| compound | symmetry | case | functional | remark | result |
|---|---|---|---|---|---|
| monoclinic ordered In0.75Ga0.25Se0.5S0.5 | Cm | pressurized to 3 GPa | r2SCAN+D3(BJ) | without LO-TO splitting | highest optical phonon frequency at Γ 304 1/cm |
| ZrAuGa | F-43m | - | PBEsol | without LO-TO splitting | highest optical phonon frequency at Γ 198 1/cm |
| rhombohedral KTlPb2Cl6 | R3 | - | PET-MAD-S 1.6 (machine-learned potential) | - | lowest q = 0 optical phonon frequency ν_opt (minus sign if imaginary) 39.24 1/cm |
| Hf2MoC3 | P-3m1 | - | HSE06 | - | theoretical band gap 0.00 eV |
| SrCa | R-3m | on the lattice of BaCa | SOGGA11 | - | theoretical band gap 0.00 eV |
| monoclinic K2Na2SiO4 | C2/m | - | PBEsol | doubtful | relative permittivity εr (electronic contribution, averaged over directions) 4.135; direction-averaged n(0) 2.033 |
| rhombohedral BeHg3TeS3 | R3m | under uniaxial strain of -2.4% in the [1-100] direction | r2SCAN | without LO-TO splitting | highest optical phonon frequency at Γ 520 1/cm |
| rhombohedral ordered In1.5Ga0.5S1.5Se1.5 | R3 | - | HSE12 | - | theoretical band gap 0.72 eV |
| trigonal W3SnS6Se2 | P3m1 | - | LDA | - | N(E) within ~0.4 eV of EF 0.092 states/eV per atom |
| Mn2InGa2 | Cmmm | - | LDA | not the ground state | atomic volume 15.0 Å^3/atom |
| orthorhombic ordered Ta0.5Nb0.5As0.5P0.5 | Pmm2 | (001)-plane biaxial strain: -3% | HSE12s | - | theoretical band gap 0.00 eV |
| orthorhombic ordered In0.8Ga0.2P0.2As0.8 | Imm2 | - | PBEsol | - | formation enthalpy -0.21 eV atom⁻¹ |